VASP (LDA) predicts that Tl knocked out of GaP at −1% strain has a threshold displacement energy of 14.8 eV, an E_f(FP) of 6.43 eV, a barrier to recombination of 0.166 eV and a pair relaxation volume of -3.98 Å3. VASP (LDA) gives the In recoil in GaAs under +2% strain a threshold displacement energy of 9.82 eV, a minimum incident electron energy to displace an atom of 376 keV, an E_f(FP) of 4.59 eV and a barrier to recombination of 0.286 eV.